Crystal & System & Functional & ⁶⁹Ga quadrupole coupling constant [MHz] & Spin-up minus spin-down electron count in the atom's Voronoi cell [electrons] \\
\hline
wurtzite gallium nitride & nearest-neighbor Zn_{Ga}–In_{Ga} pair, charge 0, spin 1/2, about Cs symmetry, nucleus: Ga with 4 N at 1.93 to 1.96 Å, 5.04 Å from the atom with the most spin, mean of 2 alike & r²SCAN on HSE06 geometries & -5.79 & 0.001 \\